DFT results

DFT-PBEsol gives Cd5Se4Te [Imm2] (remark: doubtful: the gap is so narrow that the bands may be inverted) a hole effective mass m$_{h}$* harmonically averaged over directions of 0.124 m_0.
optB88-vdW predicts that CaPbF4 [P4/nmm] has a hole effective mass m$_{h}$* harmonically averaged over directions of 2.348 m_0.
DFT-PBEsol gives MgCd4Te5 [I-4m2] a hole effective mass m$_{h}$* harmonically averaged over directions of 0.201 m_0.
PBEsol+D3(BJ) gives AlB$_{3}$N$_{4}$ [Imm2] (pressure: 3 GPa) (remark: doubtful) a hole effective mass m$_{h}$* harmonically averaged over directions of 1.109 m_0.
DFT-PBEsol gives InGaP$_{2}$ [Pmn2$_{1}$] a hole effective mass m$_{h}$* harmonically averaged over directions of 0.172 m_0.
PBEsol+U predicts that ZnSiO$_{3}$ [Imm2] (Imm2 starting structure) has a hole effective mass m$_{h}$* harmonically averaged over directions of 1.011 m_0.
DFT-PBEsol predicts that LiAlO$_{2}$ [P4$_{1}$2$_{1}$2] ((001) in-plane biaxial strain of +1%) has a hole effective mass m$_{h}$* harmonically averaged over directions of 2.574 m_0, a strain energy E$_{s}$ of 0.806 meV atom⁻¹ and a mean biaxial stress (tension positive) of 1.522 GPa.
PBE+D3(BJ) gives Se [P3121] (+2% uniaxial strain along [11-20]) a hole effective mass m$_{h}$* harmonically averaged over directions of 0.240 m_0, a strain energy E$_{s}$ of 0.540 meV atom⁻¹ and a uniaxial stress (tension positive) of 0.382 GPa. As measured, unstrained Se (trigonal, P3121) has a hole mass of 1.4 m_e (density-of-states).